Computed values

Compound & Functional & Remark & Static dielectric constant \\
\hline
amorphous La63Hf21Zr16 oxide & DFT (r2SCAN) & a learned potential made the glass & 23.0 \\
amorphous Ge28S72 & DFT (r2SCAN) & a learned potential made the glass & 5.77 \\
a-Si$_{0.6}$La$_{0.24}$Al$_{0.16}$O$_x$N$_y$ (N/(N+O) = 0.59) & DFT (r2SCAN) & a learned potential made the glass & 12.9 \\
a-In$_{0.88}$Al$_{0.06}$Si$_{0.06}$O$_{1.53}$ & DFT (r2SCAN) & a learned potential made the glass & 14.4 \\
a-Zn$_{0.69}$Ga$_{0.26}$Sn$_{0.05}$O$_{1.18}$ & DFT (r2SCAN) & a learned potential made the glass & 12.2 \\
a-As$_{26}$S$_{31}$Se$_{43}$ & DFT (r2SCAN) & a learned potential made the glass & 8.94 \\
amorphous Ga42Si29Zn29 oxide & DFT (r2SCAN) & a learned potential made the glass & 9.01 \\
a-Hf$_{0.62}$Ba$_{0.3}$Al$_{0.08}$O$_{1.66}$ & DFT (r2SCAN) & a learned potential made the glass & 17.4 \\
a-Si$_{0.91}$Mg$_{0.09}$O$_x$N$_y$ (N/(N+O) = 0.27) & DFT (r2SCAN) & a learned potential made the glass & 5.80 \\
a-Ti$_{0.59}$Ba$_{0.41}$O$_{1.59}$ & DFT (r2SCAN) & a learned potential made the glass & 17.3 \\
a-Hf$_{0.51}$Al$_{0.38}$La$_{0.11}$O$_{1.755}$ & DFT (r2SCAN) & a learned potential made the glass & 15.3 \\
amorphous Sb20Ge8Se57Te15 & DFT (r2SCAN) & a learned potential made the glass & 19.6 \\